Task: estimate the HSEsol result for Al₄Ga₄Si₃GeO₂₀ in P1 (remark: doubtful: it includes the strain energy of another functional's geometry).
Answer: excess enthalpy over a mechanical mixture of Pc GaAlGeO₅ and Pc GaAlSiO₅ 2.485 meV atom⁻¹